crystal  symmetry  system  functional  remark  formation energy [eV per atom]
ZrTaS4  #10  2D sheet, layer number N = 1  DFT (PBE)  doubtful: it includes the strain energy of another functional's geometry  -1.28